Simulation summary

- scandium bismuth gallium oxide (Sc₂BiGaO) (space group #123): MS2 (remark: doubtful: it includes the strain energy of another functional's geometry) ΔE_mix vs. Pm-3m Sc₃GaO and Pm-3m Bi₃GaO 4.917 meV/atom